Computed values

| Compound | System | Theory | Remark | Result |
|---|---|---|---|---|
| amorphous Ga-Zn-O with Ga:Zn = 2:1 | O atom (bonded to 1 Ga and 3 Zn; 3.98 Å from the defect) at interstitial H (charge +1; as a hydroxyl; nearest metals Zn at 2.4 Å, Ga at 2.4 Å, Ga at 2.6 Å, Zn at 2.6 Å and Ga at 2.8 Å) | LAK on r2SCAN geometries | such values missed their lab check; a learned potential made the glass; includes a lasting rearrangement of the glass | C_Q (e²qQ/h) of ¹⁷O -1.27 MHz |
| amorphous In-Ga-O with In:Ga = 2:1 | O atom (bonded to 2 In and 1 Ga at 1.88 to 2.15 Å), defect-free, melt-quenched sample 6 | r2SCAN | such values missed their lab check; a learned potential made the glass | C_Q (e²qQ/h) of ¹⁷O 3.26 MHz; EFG asymmetry parameter η 0.28 |
| amorphous Ga-Zn oxide (Ga:Zn = 1:1) | Ga atom (bonded to 4 O; 3.37 Å from the defect) at interstitial H (charge -1; as a hydroxyl; nearest metals Ga at 2.3 Å, Zn at 2.4 Å, Zn at 2.6 Å, Zn at 2.7 Å and Zn at 2.9 Å) | HSE06 on r2SCAN geometries | such values missed their lab check; a learned potential made the glass; metals trap two of the electrons; the sign means little, as η is near 1 | C_Q (e²qQ/h) of ⁷¹Ga 8.8 MHz |
| Rh(CH2CHCH2)(CO)2 on Al/Rh-terminated RhAl(110) with 15.8 preadsorbed Al atoms/nm² | periodic surface cell of 1.01 square nanometres | rev-vdW-DF2 | the surface itself rearranges | sum of net atomic Bader charges over the adsorbate -3.98 e; ΔΦ_ads 0.04 eV; highest-frequency harmonic mode of the adsorbate 3142 cm⁻¹ |
| step in which adsorbed CH2CHCH and adsorbed O react to give adsorbed CH2CHC and adsorbed OH on Pt(111) | - | harmonic transition-state theory on rev-vdW-DF2 | this method missed its lab check on barriers | log10 of the forward rate constant in s⁻¹ at 200 °C, per site at unit coverages 0.3; log10 of the forward rate constant in s⁻¹ at 300 °C, per site at unit coverages 2.6; log10 of the forward rate constant in s⁻¹ at 400 °C, per site at unit coverages 4.3; log10 of the reverse rate constant in s⁻¹ at 300 °C, per site at unit coverages 1.6 |
| bare Ta(110) | ordered monolayer of the carboxylic acid C12H22O2 (R-COOH → RCOO* + ½ H2, R = undec-10-enyl), 5.21 molecules per nm², 2 per cell | BEEF-vdW on rev-vdW-DF2 geometries | this kind of calculation missed its lab check; such changes were mostly too negative; a carboxylate has bent over, and binds through its carbon too | coating-induced work function change -0.87 eV |
| 3C-gallium phosphide | Pt_Ga center, q = -2, S = 1/2, approximate Cs symmetry | r2SCAN on HSE06 geometries | - | N↑ − N↓ summed over all Ga atoms 0.14 electrons; N↑ − N↓ summed over all P atoms 0.48 electrons; N↑ − N↓ summed over all Pt atoms 0.38 electrons |
| a bilayer of GaSe-type GaInSe2 (Se-In-Ga-Se from the bottom) on SnSe2 in AbC BccB stacking | sites lettered from the bottom, anions in capitals, strained to a common lattice | rev-vdW-DF2 | not checked against measurements | potential step (top vacuum minus bottom vacuum) 303.1 mV; interlayer shear mode frequency in the rigid-layer approximation 13.4 cm⁻¹; interlayer breathing mode frequency in the rigid-layer approximation 25.8 cm⁻¹ |